reduced-density amorphous InGaZnO4 (ρ = 5.53 g cm⁻³), O atom (bonded to 1 In and 3 Zn; 3.16 Å from the defect) at interstitial H (charge +1; as a hydroxyl; nearest metals Ga at 2.3 Å, Zn at 2.4 Å, Zn at 2.5 Å, Zn at 2.5 Å and Ga at 2.9 Å)
functional: LAK on r2SCAN geometries
remark: such values missed their lab check; a learned potential made the glass
quadrupole coupling C_Q of ¹⁷O: 2.96 MHz

amorphous In-Ga-Zn oxide (In:Ga:Zn = 5:1:6), O atom (bonded to 1 In and 3 Zn; 3.11 Å from the defect) at an O vacancy (charge +2; the missing O was bonded to 1 In, 1 Ga and 2 Zn; nearest metals Zn at 1.9 Å, Zn at 2.2 Å, Ga at 2.4 Å, In at 2.6 Å and Zn at 3.1 Å)
functional: LAK on r2SCAN geometries
remark: such values missed their lab check; a learned potential made the glass
quadrupole coupling C_Q of ¹⁷O: -2.66 MHz

amorphous indium-zinc oxide (5:1 In:Zn), O atom (bonded to 3 In and 1 Zn; 3.47 Å from the defect) at two interstitial H from a split H2 (charge 0; as one H on metal and a hydroxyl; the metals nearest to either H are In at 1.8 Å, Zn at 2.3 Å, Zn at 2.4 Å, In at 2.8 Å and In at 2.8 Å)
functional: r2SCAN meta-GGA
remark: such values missed their lab check; a learned potential made the glass; the sign means little, as η is near 1
quadrupole coupling C_Q of ¹⁷O: -1.32 MHz
field-gradient asymmetry η: 1

amorphous In-Ga-Zn-O (In:Ga:Zn = 2:3:1), O atom (bonded to 3 In and 1 Zn; 3.48 Å from the defect) at interstitial H (charge -1; as H on metal; nearest metals In at 1.8 Å, Zn at 1.9 Å, Ga at 2.3 Å, In at 2.6 Å and In at 3.5 Å)
functional: r2SCAN meta-GGA
remark: such values missed their lab check; a learned potential made the glass; usually not the lowest form at this charge; includes a lasting rearrangement of the glass
quadrupole coupling C_Q of ¹⁷O: 1.14 MHz
field-gradient asymmetry η: 0.72

amorphous In-Ga-Zn-O (In:Ga:Zn = 1:2:1), O atom (bonded to 1 In, 2 Ga and 1 Zn; 2.90 Å from the defect) at interstitial H (charge -1; as H on metal; nearest metals Ga at 1.5 Å, Ga at 2.6 Å, Ga at 2.8 Å, Ga at 3.4 Å and Zn at 3.4 Å)
functional: HSE06 on r2SCAN geometries
remark: such values missed their lab check; a learned potential made the glass; usually not the lowest form at this charge; includes a lasting rearrangement of the glass
quadrupole coupling C_Q of ¹⁷O: 3.07 MHz

amorphous indium-gallium oxide (3:1 In:Ga), O atom (neighbours In at 2.17 Å (which has 5 O), In at 2.27 Å (5 O), In at 2.28 Å (6 O), In at 2.39 Å (5 O); 2.44 Å from the defect) at interstitial H (charge -1; as H on metal; nearest metals In at 1.8 Å, In at 2.1 Å, In at 2.8 Å, In at 2.9 Å and In at 3.5 Å)
functional: LAK on r2SCAN geometries
remark: such values missed their lab check; a learned potential made the glass; usually not the lowest form at this charge
quadrupole coupling C_Q of ¹⁷O: 2.32 MHz
field-gradient asymmetry η: 0.75

amorphous In-Ga-Zn-O (In:Ga:Zn = 2:1:2), O atom (bonded to 2 In and 2 Zn; to 1 In and 2 Zn without the defect; 3.95 Å from the defect) at an O vacancy (charge 0; the missing O was bonded to 2 In and 1 Zn; nearest metals In at 1.9 Å, Zn at 2.3 Å, Zn at 2.6 Å, In at 2.7 Å and Zn at 3.2 Å)
functional: HSE06 on r2SCAN geometries
remark: such values missed their lab check; a learned potential made the glass; it may ionize in a larger cell
quadrupole coupling C_Q of ¹⁷O: 3.11 MHz

a-Ga2O3, O atom (bonded to 3 Ga; to 2 Ga without the defect; 2.69 Å from the defect) at an O vacancy holding two H (charge 0; as two H on metals; the missing O was bonded to 3 Ga; nearest metals Ga at 1.7 Å, Ga at 2.1 Å, Ga at 2.9 Å, Ga at 3.2 Å and Ga at 3.5 Å)
functional: HSE06 on r2SCAN geometries
remark: such values missed their lab check; a learned potential made the glass
quadrupole coupling C_Q of ¹⁷O: 4.75 MHz

amorphous gallium-zinc oxide (1:1 Ga:Zn), O atom (bonded to 1 Ga and 2 Zn; 3.54 Å from the defect) at an O vacancy holding one H (charge -1; as H on metal; the missing O was bonded to 2 Ga and 1 Zn; nearest metals Ga at 1.7 Å, Ga at 2.0 Å, Zn at 2.2 Å, Ga at 3.6 Å and Ga at 3.6 Å)
functional: HSE06 on r2SCAN geometries
remark: such values missed their lab check; a learned potential made the glass; metals trap two of the electrons
quadrupole coupling C_Q of ¹⁷O: 4.92 MHz

amorphous In-Ga-Zn-O (In:Ga:Zn = 5:1:3), O atom (bonded to 2 In and 2 Zn; 3.34 Å from the defect) at an O vacancy holding two H (charge 0; as two H on metals; the missing O was bonded to 2 In and 2 Zn; nearest metals In at 2.1 Å, Zn at 2.3 Å, In at 2.4 Å, Zn at 2.6 Å and Zn at 3.7 Å)
functional: HSE06 on r2SCAN geometries
remark: such values missed their lab check; a learned potential made the glass
quadrupole coupling C_Q of ¹⁷O: 2.66 MHz

amorphous In-Ga-Zn-O (In:Ga:Zn = 2:1:1), O atom (bonded to 2 In and 1 Ga; to 3 In and 1 Ga without the defect; 2.68 Å from the defect) at an O vacancy holding two H (charge +2; as one H on metal and a hydroxyl; the missing O was bonded to 1 In, 2 Ga and 1 Zn; nearest metals Ga at 1.7 Å, Zn at 2.0 Å, In at 2.2 Å, Ga at 2.9 Å and In at 3.8 Å)
functional: r2SCAN meta-GGA
remark: such values missed their lab check; a learned potential made the glass
quadrupole coupling C_Q of ¹⁷O: 4.56 MHz
field-gradient asymmetry η: 0.55

amorphous indium-gallium oxide (2:1 In:Ga), O atom (bonded to 1 In and 2 Ga at 1.83 to 2.15 Å), no defects, quench #8
functional: r2SCAN with semicore states
remark: such values missed their lab check; a learned potential made the glass
quadrupole coupling C_Q of ¹⁷O: 5.30 MHz

amorphous indium-gallium oxide (1:1 In:Ga), O atom (bonded to 3 In and 1 Ga at 1.87 to 2.45 Å), no defects, quench #5
functional: LAK on r2SCAN geometries
remark: such values missed their lab check; a learned potential made the glass
quadrupole coupling C_Q of ¹⁷O: 2.48 MHz

amorphous indium-gallium oxide (1:5 In:Ga), O atom (bonded to 1 In and 3 Ga; 3.10 Å from the defect) at an O vacancy (charge +2; the missing O was bonded to 3 Ga; nearest metals Ga at 2.0 Å, Ga at 2.0 Å, Ga at 2.3 Å, Ga at 2.8 Å and Ga at 3.0 Å)
functional: HSE06 on r2SCAN geometries
remark: such values missed their lab check; a learned potential made the glass
quadrupole coupling C_Q of ¹⁷O: -2.92 MHz

amorphous In2O3, O atom (bonded to 4 In; 3.12 Å from the defect) at interstitial H (charge -1; as a hydroxyl; nearest metals In at 2.5 Å, In at 2.7 Å, In at 2.8 Å, In at 2.9 Å and In at 2.9 Å)
functional: LAK on r2SCAN geometries
remark: such values missed their lab check; a learned potential made the glass; it may ionize in a larger cell; metals trap two of the electrons, and in HSE06 such forms are almost never as stable as charge +1; includes a lasting rearrangement of the glass; the sign means little, as η is near 1
quadrupole coupling C_Q of ¹⁷O: 1.55 MHz

amorphous Ga-Zn oxide (Ga:Zn = 2:1), O atom (bonded to 2 Ga and 1 Zn; 2.78 Å from the defect) at an O vacancy holding one H (charge +1; as H on metal; the missing O was bonded to 3 Ga; nearest metals Ga at 1.8 Å, Ga at 1.9 Å, Ga at 2.9 Å, Ga at 3.5 Å and Zn at 3.5 Å)
functional: r2SCAN meta-GGA
remark: such values missed their lab check; a learned potential made the glass
quadrupole coupling C_Q of ¹⁷O: 5.08 MHz
field-gradient asymmetry η: 0.62

amorphous gallium-zinc oxide (1:2 Ga:Zn), O atom (bonded to 1 Ga and 3 Zn; 3.28 Å from the defect) at an O vacancy (charge +2; the missing O was bonded to 1 Ga and 3 Zn; nearest metals Ga at 2.1 Å, Zn at 2.3 Å, Zn at 2.4 Å, Zn at 2.5 Å and Zn at 3.2 Å)
functional: HSE06 on r2SCAN geometries
remark: such values missed their lab check; a learned potential made the glass
quadrupole coupling C_Q of ¹⁷O: -3.81 MHz

amorphous In-Ga-Zn-O (In:Ga:Zn = 10:1:1), O atom (bonded to 3 In and 1 Zn; to 4 In without the defect; 3.85 Å from the defect) at an O vacancy holding two H (charge +2; as one H on metal and a hydroxyl; the missing O was bonded to 3 In and 1 Ga; nearest metals Ga at 1.8 Å, In at 2.2 Å, In at 2.5 Å, In at 2.8 Å and In at 3.6 Å)
functional: r2SCAN meta-GGA
remark: such values missed their lab check; a learned potential made the glass; includes a lasting rearrangement of the glass
quadrupole coupling C_Q of ¹⁷O: -2.15 MHz
field-gradient asymmetry η: 0.50

amorphous In-Ga-Zn-O (In:Ga:Zn = 4:1:1), O atom (bonded to 4 In; 3.97 Å from the defect) at an O vacancy holding two H (charge 0; as two H on metals; the missing O was bonded to 3 In; nearest metals In at 2.1 Å, In at 2.2 Å, In at 2.2 Å, In at 3.0 Å and In at 3.4 Å)
functional: LAK on r2SCAN geometries
remark: such values missed their lab check; a learned potential made the glass
quadrupole coupling C_Q of ¹⁷O: 2.82 MHz

amorphous In-Ga-Zn oxide (In:Ga:Zn = 1:4:1), O atom (bonded to 3 Ga at 1.81 to 2.08 Å), defect-free, quenched sample 6
functional: r2SCAN with semicore states
remark: such values missed their lab check; a learned potential made the glass
quadrupole coupling C_Q of ¹⁷O: 5.11 MHz

amorphous In-Ga-Zn-O (In:Ga:Zn = 3:1:1), O atom (of a hydroxyl; neighbours Ga at 1.92 Å (which has 6 O), Zn at 2.03 Å (5 O), In at 2.59 Å (6 O); H at 0.984 Å; 0.98 Å from the defect) at interstitial H (charge +1; as a hydroxyl; nearest metals Ga at 2.4 Å, Zn at 2.4 Å, Zn at 2.7 Å, In at 3.0 Å and In at 3.2 Å)
functional: r2SCAN meta-GGA
remark: such values missed their lab check; a learned potential made the glass; the sign means little, as η is near 1
quadrupole coupling C_Q of ¹⁷O: 6.20 MHz
field-gradient asymmetry η: 0.91

amorphous indium-gallium oxide (1:2 In:Ga), O atom (bonded to 1 In and 3 Ga at 1.83 to 2.60 Å), no defects, quench #4
functional: LAK on r2SCAN geometries
remark: such values missed their lab check; a learned potential made the glass; the sign means little, as η is near 1
quadrupole coupling C_Q of ¹⁷O: 2.52 MHz

amorphous In-Ga-Zn-O (In:Ga:Zn = 2:1:3), O atom (bonded to 2 In and 2 Zn; 2.57 Å from the defect) at an O vacancy holding one H (charge +1; as H on metal; the missing O was bonded to 3 In and 1 Zn; nearest metals In at 2.0 Å, Zn at 2.3 Å, In at 2.4 Å, In at 2.5 Å and Zn at 2.8 Å)
functional: LAK on r2SCAN geometries
remark: such values missed their lab check; a learned potential made the glass; the sign means little, as η is near 1
quadrupole coupling C_Q of ¹⁷O: -1.78 MHz

amorphous In-Ga-Zn-O (In:Ga:Zn = 3:2:1), O atom (bonded to 2 In and 2 Ga; 2.55 Å from the defect) at interstitial H (charge -1; as a hydroxyl; nearest metals Zn at 2.4 Å, Zn at 2.6 Å, Ga at 2.7 Å, In at 2.7 Å and In at 3.0 Å)
functional: LAK on r2SCAN geometries
remark: such values missed their lab check; a learned potential made the glass; metals trap two of the electrons, and in HSE06 such forms are almost never as stable as charge +1; includes a lasting rearrangement of the glass
quadrupole coupling C_Q of ¹⁷O: 3.37 MHz